L12 PdCu₃ (Pm-3m, no. 221), 4.5 GPa / DFT (PBEsol) / lowest zone-center optical phonon frequency (negative if imaginary) 159.8 1/cm
CaSiTeO₆ (P-6c2, no. 188), +1.5% uniaxial deformation along [0001] / r2SCAN meta-GGA / lowest zone-center optical phonon frequency (negative if imaginary) 60.56 1/cm / mean electronic dielectric constant ε_∞ 3.177 / long-wavelength index of refraction (isotropic average) 1.782 / birefringence (n_e − n_o) -0.144
KIrSe₂ (P-3m1, no. 164) / PBEsol0 / lowest zone-center optical phonon frequency (negative if imaginary) 100.0 1/cm
TiNbO₄ (I-4m2, no. 119), +2% strain along the [001] axis, no transverse cell relaxation / SevenNet-0 (machine-learned potential) / lowest zone-center optical phonon frequency (negative if imaginary) 78.17 1/cm
MgAg₂SiSe₄ (I-42m, no. 121), +3% uniaxial deformation along [001] / HSE06 hybrid DFT / lowest zone-center optical phonon frequency (negative if imaginary) 43.97 1/cm
Al₃Ni₂ (Immm, no. 71), -1% equibiaxial strain in (100) / PET-MAD-S 1.6 (machine-learned potential) / lowest zone-center optical phonon frequency (negative if imaginary) 103.3 1/cm
NiGe (P4/nmm), -4.5% biaxial strain in the (110) plane / HISS / lowest zone-center optical phonon frequency (negative if imaginary) 104.3 1/cm
Sr₂Bi₂O₇ (Imma, no. 74), -2.4% strain along the [001] axis, no transverse cell relaxation / CHGNet 0.3.0 (machine-learned potential) / lowest zone-center optical phonon frequency (negative if imaginary) -180.2 1/cm
Sr2CN2F2 (P-3m1), +1% uniaxial strain along [1-100], other dimensions held / DFT (PBEsol) / lowest zone-center optical phonon frequency (negative if imaginary) 70.54 1/cm
LaCuSeTe (R-3m, no. 166) / SevenNet-l3i5 (machine-learned potential) / lowest zone-center optical phonon frequency (negative if imaginary) 25.65 1/cm
CsRbK₂CdAs₂ (R3m, no. 160) / r2SCAN meta-GGA / lowest zone-center optical phonon frequency (negative if imaginary) 29.06 1/cm
Si2CGe (Fmm2), -2.4% uniaxial strain along [001] / DFT-LDA / lowest zone-center optical phonon frequency (negative if imaginary) 149.4 1/cm
LaMgZn2Al2 (P-3m1) / MACE-MPA-0 (machine-learned potential) / lowest zone-center optical phonon frequency (negative if imaginary) 77.35 1/cm
LaRu₂Si₂N (I4/mmm, no. 139), -1.5% uniaxial deformation along [110] / r2SCAN meta-GGA / lowest zone-center optical phonon frequency (negative if imaginary) 76.94 1/cm
KNaHfF6 (P312) / DFT (PBEsol) / lowest zone-center optical phonon frequency (negative if imaginary) 70.78 1/cm / mean electronic dielectric constant ε_∞ 1.917 / long-wavelength index of refraction (isotropic average) 1.384 / birefringence (n_e − n_o) -0.021
CdMgPtSb (F-43m, no. 216) / N12 / lowest zone-center optical phonon frequency (negative if imaginary) 39.30 1/cm
HfAuAl (F-43m, no. 216) / DFT (PBEsol) / lowest zone-center optical phonon frequency (negative if imaginary) 163.2 1/cm / birefringence (n_e − n_o) 0.000
ZrTaIr₆ (P4/mmm, no. 123) / DFT (PBEsol) / lowest zone-center optical phonon frequency (negative if imaginary) 126.3 1/cm / e-ph resistivity at 300 K (I ∥ ab) 8.980 uOhm cm / e-ph resistivity at 300 K (I ∥ c) 8.870 uOhm cm / electron-phonon coupling strength λ 0.251 / conduction-electron mean free path at 300 K 13.65 nm
Pb4Cd2Se5Te (P-3m1) / HSE06 hybrid DFT / lowest zone-center optical phonon frequency (negative if imaginary) 24.40 1/cm
FeAs₂ (Pnnm, no. 58) / HSE06 hybrid DFT / lowest zone-center optical phonon frequency (negative if imaginary) 138.2 1/cm
Li2Cu (I4/mmm), on the lattice of Ag2Cu / DFT (PBEsol) / lowest zone-center optical phonon frequency (negative if imaginary) 247.7 1/cm
purple plague (AuAl₂) (Fm-3m, no. 225), (111) in-plane biaxial strain of -1.5%, no out-of-plane cell relaxation / r2SCAN meta-GGA / lowest zone-center optical phonon frequency (negative if imaginary) 242.9 1/cm
ScInZnSe₃ (Cmcm, no. 63), -1% equibiaxial strain in (010) / DFT (PBEsol) / lowest zone-center optical phonon frequency (negative if imaginary) 25.37 1/cm
SrMg₂InSn (I4mm, no. 107), under +5.4% shear between [110] and [001] / PET-OMAD-S (machine-learned potential) / lowest zone-center optical phonon frequency (negative if imaginary) 63.37 1/cm